amorphous InGaZnO4 of low density (4.75 g/cm³), O atom (bonded to 4 In; 2.57 Å from the defect) at an O vacancy holding two H (charge +2; as one H on metal and a hydroxyl; the missing O was bonded to 2 In and 1 Ga; nearest metals Ga at 1.7 Å, In at 2.0 Å, In at 2.3 Å, In at 3.6 Å and Zn at 4.6 Å)
functional: r2SCAN
remark: not checked against measurements; a learned potential made the glass; without the cell's charged background, about 0.2 eV higher per unit of positive charge; with the core hole its sign may differ
O 1s binding energy shift in the initial-state approximation, relative to the O mean in the pristine film: 0.51 eV
O 1s binding energy shift in the initial-state approximation, relative to the same atom without the defect: 0.32 eV

dissociation of adsorbed CH2CN into adsorbed CHCN and H on the N/Ti-terminated TiN(100) surface
functional: RPBE//rev-vdW-DF2
activation barrier relative to the adsorbed reactant: 1.89 eV

reaction TiCpCl3* → Ti(cyclo[CCHCHCHCH])Cl3* + H* on Si-terminated C54-TiSi2(111)
functional: optB88-vdW//rev-vdW-DF2
remark: the same calculation in rev-vdW-DF2 missed its lab check
activation barrier relative to the adsorbed reactant: 1.05 eV
E_TS − E(gas-phase reactant): 0.33 eV

bare W(110), reaction Mo(PhEt)2 → C16H19Mo* + H* (by C-H scission; Mo(PhEt)2 = bis(ethylbenzene)molybdenum) at a full inhibitor layer of ethanol (bound by EtOH → C2H5O* + ½ H2; 6.7 per nm²), 1.48 nm² cell
functional: r2SCAN+rVV10
remark: an unconfirmed saddle
d(C–H) of the reacting pair at the TS: 1.53 Å
d(H–W) of the reacting pair at the TS: 2.17 Å
d(C–W) of the reacting pair at the TS: 2.47 Å

Ir (space group Fm-3m), randomly placed interstitial O atoms, 2.9 per 100 lattice sites
functional: LDA on PBEsol geometries
g(E_F), electronic density of states per atom at the Fermi level: 0.90 states/(eV atom)

bare Pnma-NiSi(010) (b < a, c), HfCl4 adsorbed on a full inhibitor layer of (dimethylamino)trimethylsilane (bound by SiMe3(NMe2) → SiC5H14N* + ½ H2; 0.9 per nm²), surface cell area 1.13 nm²
functional: rev-vdW-DF2//r2SCAN+rVV10
remark: not checked against measurements; the slab has a lower form
non-dissociative adsorption energy (negative if bound): -1.39 eV

gas-phase dissociative electron attachment e⁻ + Pd(allyl)(NH2) → Pd(NH2)⁻ + allyl
functional: PBE0-D3(BJ)//ωB97X-D3(BJ)
remark: not checked against measurements
minimum energy thermochemically required for the reaction at 0 K: 1.55 eV

bare Ru(0001) surface, reaction Ru(tmm)(CO)3 → C7H5O3Ru* + H* (by C-H scission; Ru(tmm)(CO)3 = tricarbonyl(trimethylenemethane)ruthenium) at a full inhibitor layer of acetylacetone (enol) (bound by Hacac → C5H7O2* + ½ H2; 2.5 per nm²), less one molecule per cell,, surface cell area 1.57 nm²
functional: r2SCAN+rVV10
q_Bader of the reacting Ru atom at the transition state: 0.12 e
q_Bader of the reacting C atom at the transition state: -0.37 e
q_Bader of the reacting H atom at the transition state: -0.03 e

two-atom system of uncharged Li and Ag in free space, lowest electronic state found, interaction energy divided by the bare nuclear Coulomb repulsion
functional: scalar-relativistic r2SCAN
remark: not checked against measurements
ratio of the interatomic potential to the unscreened nuclear Coulomb repulsion at 0.8 Å: 0.0272
ratio of the interatomic potential to the unscreened nuclear Coulomb repulsion at 0.9 Å: 0.0192
ratio of the interatomic potential to the unscreened nuclear Coulomb repulsion at 1 Å: 0.0133
ratio of the interatomic potential to the unscreened nuclear Coulomb repulsion at 1.1 Å: 0.00918
ratio of the interatomic potential to the unscreened nuclear Coulomb repulsion at 1.2 Å: 0.00626
ratio of the interatomic potential to the unscreened nuclear Coulomb repulsion at 1.3 Å: 0.00418

GaAs (space group F-43m), substitutional C on the As site at the Ga core of the Lomer edge dislocation, Burgers vector 1/2⟨110⟩, line along ⟨110⟩, glide plane (001), core structure: 5/7 ring, one defect per 16.0 Å of line
functional: dielectric-dependent r2SCAN hybrid on r2SCAN geometries
remark: the same calculation in r2SCAN missed its lab check in Si; includes the potential of a charged line, which depends on the cell; the crystal between the cell's cores is strongly sheared
defect–dislocation binding energy for q = -1, positive for attraction: 0.43 eV

4H-SiC, fluorine in an interstitial position complexed with a vacant silicon site (F(i)–Va(Si)), 4H polytype, charge -1, spin 1, on the hexagonal site of Si, about Cs symmetry, nucleus: Si with 4 C at 1.81 to 1.91 Å, 1.81 Å from the atom with the most spin, mean of 2 alike
functional: r2SCAN on HSE06 geometries
local spin population from Voronoi analysis: 0.003 electrons

SiO2(101) surface (α-cristobalite) bearing 4.9 OH/nm² as single silanols, reaction O-Hf(NEt2)3* → O-HfH(NEt2)2* + EtN=CHMe (β-hydride elimination; following O-H* + Hf(NEt2)4 → O-Hf(NEt2)3* + HNEt2; the grafted Hf is bonded to one O and one OH of the surface), 1.63 nm² supercell
functional: RPBE//r2SCAN+rVV10
remark: not checked against measurements; other bonds change too
reverse reaction barrier relative to the adsorbed product state: 0.26 eV

BaGe (space group Cmcm), r2SCAN-optimized geometry with lattice parameters c < a < b
functional: HSE06 + Boltzmann transport with a constant mean free path
remark: not checked against measurements
transverse ordinary magnetoresistance Δρ/ρ_0 (three-axis mean, B × mean free path = 100 T·nm): 2.9 %
transverse ordinary magnetoresistance Δρ/ρ_0 (three-axis mean, B × mean free path = 1000 T·nm): 150 %
relative resistivity change from orbital motion in a longitudinal magnetic field, averaged over three axes at Bℓ = 100 T nm: 0.28 %
relative resistivity change from orbital motion in a longitudinal magnetic field, averaged over three axes at Bℓ = 1000 T nm: 4.4 %

Ge(100)-(2×1) with one OH and one H coadsorbed on each dimer in a non-alternating arrangement along the row, N atom (in C6H18HfN3; bonded to 2 C and Hf; one of 3 alike) of the adsorbed product of the step O-H* + Hf(NMe2)4 → O-Hf(NMe2)3* + HNMe2, adsorbed at an areal density of 0.78/nm²
functional: r2SCAN ΔSCF on r2SCAN+rVV10 geometries
remark: not checked against measurements; the product may have lower forms
N 1s XPS chemical shift vs. N bonded to 2 C and one Hf in gaseous tetrakis(dimethylamido)hafnium: -0.40 eV
N 1s core-level shift in the initial-state approximation, referenced to N bonded to 2 C and Hf in gas-phase Hf[N(CH3)2]4: 0.58 eV
core-hole screening contribution to the N 1s core-level shift with respect to N bound to 2 C and Hf in gas-phase TDMAH: -0.98 eV

gas-phase dissociative electron attachment e⁻ + MoCl4(PMe3)2 → MoCl4(PMe3)⁻ + PMe3
functional: B2GP-PLYP-D3(BJ)//ωB97X-D3(BJ)
remark: not checked against measurements
minimum energy thermochemically required for the reaction at 0 K: -1.06 eV

Si(111) terminated with one H per outermost Si atom, etch step (*Si)SiH2(OH) + HF(g) → *SiH + SiH2F(OH)(g) (HF breaking the last Si-Si back bond), 1.15 nm² supercell
functional: r2SCAN+rVV10
remark: this method missed its lab check on barriers
E_a from the adsorbed state: 1.49 eV
transition-state energy relative to the separated reactants: 1.06 eV
activation energy of the reverse reaction, measured from the adsorbed products: 2.54 eV